Computed values

- Ti$_6$CN$_2$O$_3$ (P-1, #2), neutral Ti monovacancy (next to 1 C, 2 N and 3 O), 36-atom host supercell: DFT-r2SCAN density of states within about 0.4 eV of the Fermi level 0.374 states/eV per atom
- BaCuZnAl (R3m, #160), substitutional Cd impurity at the Al site, substitution level 1/8: DFT-HSE06 density of states within about 0.4 eV of the Fermi level 0.438 states/eV per atom
- Ba$_2$Al$_4$Si$_3$Ge (P-4m2, #115): MS0 density of states within about 0.4 eV of the Fermi level 0.298 states/eV per atom
- D019 Ti3In (P63/mmc), Ta substituting for Ti, 1 in 18: DFT-HSE06 density of states within about 0.4 eV of the Fermi level 0.598 states/eV per atom
- Ba2Mg6In (C2/m): DFT-r2SCAN density of states within about 0.4 eV of the Fermi level 0.572 states/eV per atom
- Sc$_2$In$_3$ (P4/m, #83), neutral In monovacancy (next to 4 In and 8 Sc), 30-atom host supercell: TM density of states within about 0.4 eV of the Fermi level 0.753 states/eV per atom
- ZrTi$_2$TaN$_4$ (P2/m, #10), substitutional vanadium impurity at the Ta site, substitution level 1/4: HSEsol density of states within about 0.4 eV of the Fermi level 0.288 states/eV per atom, spin polarisation near the Fermi level -4.38 %, largest spin moment on one atom 1.936 μB
- Ca2Pt3Zn (R-3m), neutral H interstitial, 24-atom cell: DFT-PBEsol density of states within about 0.4 eV of the Fermi level 0.344 states/eV per atom
- Sc$_8$C$_3$Se$_4$O (R-3m, #166), neutral H interstitial, 32-atom host supercell: optB88-vdW density of states within about 0.4 eV of the Fermi level 0.315 states/eV per atom
- Au$_6$InBi$_5$ (R32, #155): DFT-PBEsol density of states within about 0.4 eV of the Fermi level 0.399 states/eV per atom, highest zone-centre vibration of the computed cell 157.4 cm⁻¹
- ZrTi$_4$NbN$_6$ (P3m1, #156): r2SCAN+SOC density of states within about 0.4 eV of the Fermi level 0.405 states/eV per atom
- NiAs-type AlAs (P63/mmc), B substituting for Al, 1 in 18: DFT (LDA) density of states within about 0.4 eV of the Fermi level 0.239 states/eV per atom
- Zr3NbSi4C8 (Pm), P substituting for C (site 1 of 8), 1 in 16: DFT-HSE06 density of states within about 0.4 eV of the Fermi level 0.215 states/eV per atom
- Ir$_3$Si (I4/mcm, #140), substitutional Rh impurity at the Ir site (13-fold site), substitution level 1/24: DFT-r2SCAN density of states within about 0.4 eV of the Fermi level 0.550 states/eV per atom
- La2Ni3RhGe4 (C222), As substituting for Ge (site 1 of 3), 1 in 12: optB88-vdW density of states within about 0.4 eV of the Fermi level 0.655 states/eV per atom
- TiNbWAl$_5$ (P4/mmm, #123), substitutional Ta impurity at the W site, substitution level 1/4: DFT-r2SCAN density of states within about 0.4 eV of the Fermi level 0.470 states/eV per atom
- La4SiAs2Se (P2/m): HSE12 (remark: doubtful: the average over energy may be far from the value at the Fermi level itself, and can even change the other way) density of states within about 0.4 eV of the Fermi level 0.140 states/eV per atom
- Zr$_3$Ta$_2$Ti$_3$Si$_8$ (Pm, #6), neutral Ti monovacancy (site 2 of 3), 32-atom host supercell: r2SCAN+SOC density of states within about 0.4 eV of the Fermi level 0.404 states/eV per atom
- ScIrSn (P4/nmm), Zr substituting for Sc, 1 in 8: DFT-PBEsol (remark: doubtful: the average over energy may be far from the value at the Fermi level itself, and can even change the other way) density of states within about 0.4 eV of the Fermi level 0.430 states/eV per atom
- HfTiN$_2$ (I4$_1$/amd, #141): OFR2 density of states within about 0.4 eV of the Fermi level 0.402 states/eV per atom
- Cs$_4$TlBi$_3$ (Pmm2, #25), neutral Tl-on-Bi antisite defect (site 2 of 3), 32-atom host supercell: DFT-HSE06 density of states within about 0.4 eV of the Fermi level 0.325 states/eV per atom
- Cu$_3$Sn (I4/mmm, #139): DFT-r2SCAN density of states within about 0.4 eV of the Fermi level 0.253 states/eV per atom
- La$_8$RhGe$_5$ (I-4, #82): DFT-PBEsol density of states within about 0.4 eV of the Fermi level 0.698 states/eV per atom
- Ba2Zn4InGe3 (P-4m2), neutral Zn vacancy (site 1 of 3), 30-atom cell: DFT-HSE06 density of states within about 0.4 eV of the Fermi level 0.282 states/eV per atom
- Mo$_2$Ga$_2$C (P6$_3$/mmc, #194): OFR2 density of states within about 0.4 eV of the Fermi level 0.428 states/eV per atom
- VMo (Pm-3m), Nb substituting for V, 1 in 16: DFT-r2SCAN density of states within about 0.4 eV of the Fermi level 0.806 states/eV per atom
- Si2C (I-4m2), As substituting for Si (next to 4 C), 1 in 20: DFT-HSE06 density of states within about 0.4 eV of the Fermi level 0.110 states/eV per atom
- Rb$_2$NiBr$_4$Cl$_2$ (I4/mmm, #139), substitutional Pt impurity at the Ni site, substitution level 1/4: DFT-PBEsol density of states within about 0.4 eV of the Fermi level 0.256 states/eV per atom
- beta-Cu$_3$V$_2$O$_8$, substitutional S impurity at the O site (site 1 of 4), substitution level 1/16: DFT-PBEsol (remark: not the ground state) density of states within about 0.4 eV of the Fermi level 0.353 states/eV per atom, spin polarisation near the Fermi level -34.63 %, net spin moment of the cell 1.999 μB, largest spin moment on one atom 0.535 μB
- Cr2Sn3Si (C2): DFT-PBEsol (remark: not the ground state) density of states within about 0.4 eV of the Fermi level 0.727 states/eV per atom, spin polarisation near the Fermi level 34.63 %, largest spin moment on one atom 2.020 μB
- Sc$_2$FeAg (P4/mmm, #123), neutral interstitial Ag, 32-atom host supercell: r2SCAN+rVV10 density of states within about 0.4 eV of the Fermi level 0.455 states/eV per atom
- TiSi (Cmmm, #65): N12-SX density of states within about 0.4 eV of the Fermi level 0.381 states/eV per atom